- MgCd₄Hg₃Se₈ (space group P3m1, no. 156): PET-MAD-S 1.6+D3(BJ) (machine-learned potential) energy of formation -0.64 eV per atom